Simulation summary

otherwise H-covered Si(110), band of the symmetric Ge-H stretch of GeH3 bonded to Ge (one mode per cell) at the reacting site before the step GeH3* → GeH* + H2(g) (at two bonded surface atoms (Ge-GeH3 and Ge-H)), 1.3 nm² cell by r2SCAN+rVV10 => harmonic wavenumber 2114 cm-1, anharmonic wavenumber (Morse estimate) 2036 cm-1, harmonic wavenumber with D in place of H 1499 cm-1
amorphous oxide with a metal composition of In:Ga:Zn = 2:1:3, Zn atom (neighbours O at 1.89, 1.92, 2.02 and 2.16 Å; nearest metal Zn at 2.66 Å; 2.46 Å from the defect) at an O vacancy (charge +1; the missing O was bonded to 1 In and 2 Zn; nearest metals In at 1.4 Å, Zn at 2.5 Å, Zn at 2.8 Å, In at 3.0 Å and Zn at 3.2 Å) by LAK on r2SCAN geometries (remark: a learned potential made the glass; this form is never the stable one in HSE06) => net s spin on the atom (in its PAW sphere) -0.002 electrons, net p spin on the atom (in its PAW sphere) -0.001 electrons, net d spin on the atom (in its PAW sphere) 0.007 electrons
MoSi2(s) formation via MoCl5(g) + 13/4 SiH2I2(g) → MoSi2(s) + 5/4 SiCl4(g) + 13/2 HI(g) by RPBE//rev-vdW-DF2 (remark: this method missed its lab check, putting depositions too far uphill) => electronic reaction energy -0.36 eV, reaction free energy with each gas at 1 bar (200 °C) -2.34 eV, reaction free energy with each gas at 1 bar (300 °C) -2.69 eV, reaction free energy with each gas at 1 bar (400 °C) -3.04 eV
gas-phase reaction BiMeCl2 → BiCl2 + Me by ωB97M(2)//PBE0-D3(BJ) (remark: not checked against measurements) => bond dissociation enthalpy at 298 K 215.3 kJ/mol